Computed values

* Hf₁₀ZrTiSn₄Ge₂ (Imm2, No. 44): SevenNet-0 (machine-learned potential) enthalpy of formation -0.47 eV/atom
* NbW₂SnS₈ (P3m1, No. 156), neutral S monovacancy (VS) (site 4 of 8), 36-site supercell, all Δμ = 0 relative to the elemental phases: HSE06 hybrid DFT (remark: doubtful: it includes the strain energy of another functional's geometry) E_form 1.99 eV
* Na₄InBr₅(100) surface (I4/m, No. 87), film thickness 9.6 Å: r2SCAN meta-GGA EA 1.72 eV
* Sr₂CuF₆ (Cmce, No. 64), neutral Cu monovacancy (VCu), supercell of 36 atoms: DFT (PBEsol) mean outward relaxation of the nearest neighbours around the defect 0.308 Å, maximum change in position of a host atom 1.610 Å
* β-Sr₂SiO₄, Ba dopant on a Sr site (BaSr) (8-fold site), 1 in every 8 substituted: DFT-LDA computed maximum gap around the Fermi energy 4.402 eV, computed highest occupied to lowest unoccupied eigenvalue gap 4.402 eV
* Sc₅SbBi₄ (Immm, No. 71), neutral Cu interstitial (Cuᵢ), 30-site supercell, all Δμ = 0 relative to the elemental phases: HSE06 hybrid DFT (remark: doubtful: it includes the strain energy of another functional's geometry) E_form 0.46 eV
* CaY₂Se₄ (P2/m, No. 10), neutral Ca self-interstitial (Caᵢ), supercell of 28 atoms: r²SCAN+D3(BJ) largest local spin magnetic moment μ_spin 0.000 Bohr magnetons
* VIr3 (Pm-3m), Ag substituting for V, 1 in 8: r2SCAN meta-GGA DOS within ~0.4 eV of E_F 0.645 states/eV per atom
* LaTl₅Te₄ (C2/m, No. 12): r2SCAN meta-GGA hole effective mass m_h* harmonically averaged over directions 0.494 m0
* Ta₅Co(100) surface (C2/m, No. 12), film thickness 4.8 Å: HSE12s computed band gap 0.00 eV
* AgBiSF2 (Cmcm), (100) surface, 5.7 Å film: DFT (PBEsol) surface energy per unit area 0.41 J m-2
* RhPd₄(10-11) surface (R-3m, No. 166), film thickness 9.4 Å: DFT (PBEsol) surface energy per unit area 2.07 J m-2